Computed values

Q: What does PBEsol give for Mg2YSi2 (I4/mmm)?
A: The average volume per atom is 19.7 Å^3/atom.

Q: What does PBEsol give for TiGe (No. 62)?
A: The average volume per atom is 15.6 Å^3/atom.